DFT results

Task: estimate the DFT (r2SCAN) result for tetragonal Cr₂V₃N₃ (No. 139).
Answer: E_f -0.94 eV atom⁻¹

Task: estimate the r2SCAN+U result for orthorhombic InVO₃ (No. 62).
Answer: mass per unit volume 6.54 g/cm³ and energy relative to competing phases 56 meV per atom

Q: What does DFT (r2SCAN) give for monoclinic LiMnOs₃ (No. 12)?
A: The maximum on-site magnetic moment is 3.69 Bohr magnetons and the lowest energy among non-FM spin configurations, referenced to FM is -207 meV per magnetic atom.

Q: What does DFT (r2SCAN) give for Rb2Na2InTi4SbTe8 (Cm)?
A: The E_f is -0.88 eV atom⁻¹.

Task: estimate the DFT (PBEsol) result for the (111) surface plane of orthorhombic Cu₃Sn (No. 51).
Answer: E_vac − EF 4.33 eV

Task: estimate the r2SCAN+U result for orthorhombic Ni₂PdO₄ (No. 65).
Answer: magnetization M 0.00 μB/atom

Q: What does r2SCAN+DMFT at 600 K with a fixed double counting, paramagnetic give for MnFe5 (F-43m) (double counting: fixed, bands: r2scan, kelvin: 600)?
A: The charge gap of the paramagnetic DMFT solution is 0.0 eV, the maximum persistent local moment μ_loc (one Cartesian component, paramagnetic DMFT) is 2.68 Bohr magnetons and the maximum DMFT instantaneous local moment √⟨m_z²⟩ is 3.16 Bohr magnetons.

Q: What does PBE0 give for tetragonal AgF₂ (No. 92)?
A: The E_f is -1.16 eV atom⁻¹.
Experiment gives AgF2 (Pbca) a formation enthalpy of -354 kJ/mol, or -1.22 eV/atom (298.15 K).

Q: What does r2SCAN+U give for monoclinic Mg₃Fe₉O₁₆ (No. 3)?
A: The magnetization M is 0.14 μB/atom.

Q: What does AFQMC on cohesion (with the RPA's size correction) give for monoclinic Y₂PtZrO₆ (No. 12)?
A: The AFQMC atomization energy per atom is 6.89 eV atom⁻¹ and the fraction of the cohesive energy due to electron correlation is 33 %.

Q: What does DFT (r2SCAN) give for monoclinic AgRuTaO₅ (No. 10)?
A: The maximum on-site magnetic moment is 1.04 Bohr magnetons, the Js is 0.00 T, the absolute spin polarisation at the Fermi level is 0.00 % and the lowest energy among non-FM spin configurations, referenced to FM is -48 meV per magnetic atom.

Task: estimate the hybrid DFT (HSE06) result for orthorhombic Ti₂TcO₆ (No. 58).
Answer: theoretical smallest direct gap 2.69 eV

Task: estimate the DFT (r2SCAN) result for Lu3Be2Si3 (Cmcm).
Answer: maximum on-site magnetic moment 0.14 Bohr magnetons, Js 0.08 T, absolute spin polarisation at the Fermi level 18 % and lowest energy among non-FM spin configurations, referenced to FM 9 meV per magnetic atom

Task: estimate the r2SCAN+rVV10 result for orthorhombic Tl₂TeO₆ (No. 19).
Answer: volume per atom 13.4 Å³ per atom

Task: estimate the DFT (r2SCAN) result for hexagonal NaAgF₂ (No. 194).
Answer: E_f -2.06 eV atom⁻¹

Q: What does DFT (r2SCAN) give for monoclinic KBa₂SrCrTiRu₂O₁₂ (No. 11)?
A: The net moment per magnetic atom from an unconstrained noncollinear calculation is 0.00 Bohr magnetons.

Task: estimate the r2SCAN+rVV10 result for AlTiSe3 (P21/m) (remark: the magnetic order is undecided).
Answer: maximum on-site magnetic moment 0.77 Bohr magnetons, Js 0.05 T, absolute spin polarisation at the Fermi level 58 % and lowest energy among non-FM spin configurations, referenced to FM 0.0 meV per magnetic atom

Q: What does G₀W₀@HSE06 with spin-orbit coupling give for cubic WTc₂Si (No. 225) (start: HSE06)?
A: The energy margin of the topological classification (G0W0) is 0.34 eV, the E_inv (G0W0, negative for inverted bands) is -1.79 eV and the lasting inversion energy from one-shot GW is 0.00 eV.

Q: What does r2SCANh give for orthorhombic GaTi₄SbO₁₂ (No. 71)?
A: The E_f is -2.84 eV atom⁻¹.

Q: What does DFT (r2SCAN) give for the (130) surface plane of tetragonal KFe₄N₄ (No. 87)?
A: The E_surf is 0.82 J m-2.

Task: estimate the DFT (r2SCAN) result for BaYZrPdAu (I4mm).
Answer: magnetization M 0.00 μB/atom

Q: What does r2SCAN+rVV10 give for GdIBr (P63mc)?
A: The volume per atom is 33.0 Å³ per atom.

Task: estimate the DFT (r2SCAN) result for monoclinic MgNi₁₀Fe₁₄O₃₂ (No. 12).
Answer: mass per unit volume 5.52 g/cm³, energy relative to competing phases 34 meV per atom and atomization energy per atom 5.14 eV atom⁻¹

Q: What does r2SCAN+rVV10 give for orthorhombic Ge₂SiP₄ (No. 55)?
A: The volume per atom is 21.9 Å³ per atom.